Au5Zn in P2/m by BEEF-vdW => volume 18.1 Å³ per atom
silicon carbide (SiC) in P3m1 by DFT-HSE06 => lattice constant a 3.073 Å, lattice constant c 12.57 Å, density 3.238 g/cm³, mean distance to the nearest neighbour 1.882 Å, shortest distance from C to its first shell of neighbours 1.881 Å, longest distance from C to its first shell of neighbours 1.890 Å [measured: SiC (phase not stated): density 3160 kg/m³ (293 K, high purity)]